First-principles data

LC-ωPBE-D3(BJ)/SMD//B3LYP-D4 predicts that the scission by HF(aq) with HCl(aq) of the Si–N bond in the Si(NHSiH₃)₂F-NHSiH₃ cluster model of SiN_x (associative mechanism, not the lowest pathway located, 3 additional explicit waters, preformed etchant complex at 1 mol/L) (remark: this method missed its lab check; ωB97M-V's Si-N barriers are far below those from measured etch rates) has an activation free energy at 25 °C (largest rise from the reactants or any earlier minimum) of 49.6 kJ mol⁻¹.
r2SCAN+rVV10 gives a polar tetragonal (P4mm) PbTiO₃(001) slab between the (001) faces of two short-circuited iridium electrodes (17 cation planes thick, ending in PbO, fcc Ir strained to fit the film, abrupt single-domain model, planes counted from the interface that the polarization points away from) (remark: not checked against measurements) a Bader charge averaged over the cations in cation plane 1 of 1.41 e, a Bader charge averaged over the cations in cation plane 2 of 2.28 e, a Bader charge averaged over the cations in cation plane 3 of 1.42 e, a Bader charge averaged over the cations in cation plane 4 of 2.28 e, a Bader charge averaged over the cations in cation plane 5 of 1.42 e and a Bader charge averaged over the cations in cation plane 6 of 2.28 e.